Calculated properties

At the ωB97M-V/SMD//B3LYP-D4 level, H3PO4 attack on a GaCl2(H2O)-PH2 cluster representing GaP with Ga–P bond rupture in aqueous medium (microsolvated by 3 extra waters, 1 mol/L etchant, metal binds the entering ligand first) (remark: this method missed its lab check; the metal has fewer neighbors than in many solids, so may react far more easily than its film; the metal may hold too few waters; ωB97M-V's barriers on metals are below measured ones) shows a Gibbs free energy barrier at 25 °C (largest rise from the reactants or any preceding minimum) of 49.9 kJ mol⁻¹ and a base-10 logarithm of the per-bond Eyring rate in s⁻¹ at 25 °C and an etchant concentration of 1 mol L⁻¹ of 4.1.
At the HSE06//r2SCAN+rVV10 level, the reaction O(surface) + H2S(g) → S(surface) + H2O(g) on initially bare anatase TiO2(101), after replacing 5.2 O per nm² by S (simulation cell with a 1.16 nm² cross-section parallel to the surface) (remark: not checked against measurements) shows an average ΔE of reaction over the coverage range from zero to the present coverage of 0.26 eV and a mean energy change of the reaction on going from 3.4 nm⁻² to this coverage of 0.28 eV.
According to HSE06-D3(BJ)//r2SCAN+rVV10, the reaction GeCl2(g) → GeCl2* (addition to dangling bonds; the Ge atom bridges the two sites) at the two atoms of one dimer (bare Ge and bare Ge) on clean Si(001) 2×1 (cell cross-section 2.36 nm² parallel to the surface) (remark: not checked against measurements) has a reaction energy with the separated reactants as the zero of energy, to the product of -1.39 eV.
At the DFT-HSE06 level, free-standing 2H-MoSe2 monolayer with Os at the Mo site (remark: may be a broken-symmetry spin state; such sites, shapes and spins missed their lab check) shows a total spin moment, charge state -1 of 1 Bohr magnetons.
According to ωB97M-V/SMD//B3LYP-D4, the Si(NH2)3-NH2 + N(CH3)4⁺/OH⁻ reaction in water (Si–N cleavage, silicon nitride cluster model) (with 3 extra water molecules treated explicitly, 1 mol L⁻¹ preassembled etchant, via an associative pathway) (remark: this method missed its lab check) has an electronic energy change from the isolated reactants to the product complex of -103.7 kJ mol⁻¹.
At the optB88-vdW//r2SCAN+rVV10 level, the reaction O-[C4H12NSi]* + Ru(EtCp)2 → O-Ru(EtCp)* + [C4H12NSi]EtCp (Ru(EtCp)2 = bis(ethylcyclopentadienyl)ruthenium) at a full inhibitor layer of bis(dimethylamino)dimethylsilane (bound by SiMe2(NMe2)2 + H* → SiC4H12N* + C2H7N; 2.0 per nm²) on OH- and NH-terminated β-Si3N4(0001) (6.0 OH/nm², 6.0 NH/nm²) (cell footprint 1.50 nm²) (remark: not checked against measurements; from a constrained structure, not a true saddle; the slab has a lower form) shows a transition-state energy relative to the separated reactants of 7.38 eV and an activation barrier from the adsorbed state of 8.18 eV.
At the PBE0-D3(BJ)//ωB97X-D3(BJ) level, the gas-phase dissociative ionization e⁻ + InMe2(OPh) → InMe2 + OPh⁺ + 2 e⁻ (remark: not checked against measurements) shows a 0 K thermochemical threshold energy of 11.45 eV.
According to DFT-PBEsol, a freestanding NW (wire axis ∥ [0001], D = 0.85 nm) of Co (P6_3/mmc) (22 atoms per unit cell, T = 300 K, transport along the wire axis) (remark: not checked against measurements; a lower magnetic state may have been missed) has a ballistic conductance at -0.2 eV relative to the Fermi level of 7.74 G₀, a ballistic conductance at -0.1 eV relative to the Fermi level of 7.67 G₀, a ballistic conductance at +0.1 eV relative to the Fermi level of 7.28 G₀ and a ballistic conductance at +0.2 eV relative to the Fermi level of 7.94 G₀.